Calculated properties

unsupported (001) nanosheet comprising 6 cationic layers of t-HfO2 (P42/nmc), indexed with a = 3.6 Å, b = 3.6 Å, c = 5.2 Å, coverage of 2 HF per 25 Å² on each surface
functional: r²SCAN+rVV10
remark: not checked against measurements
energy of the uncleaved crystal above the bulk monoclinic phase (space group P21/c): 127.8 meV per cation

free-standing (110) slab of nonpolar orthorhombic (Pbcn) ZrO2 with 2 cation layers, Miller indices referred to a 5.0 × 5.6 × 5.2 Å cell, clean surface, symmetry-constrained
functional: PBEsol on r²SCAN+rVV10 geometries
remark: not checked against measurements
energy of the uncleaved crystal above the bulk monoclinic phase (space group P21/c): 159.5 meV per cation